DFT results

- Pt2TaS3Se3 [#156], neutral S on the Se site (site 2 of 3), 36-atom supercell: r²SCAN DOS near EF (about ±0.4 eV) 0.225 states/eV per atom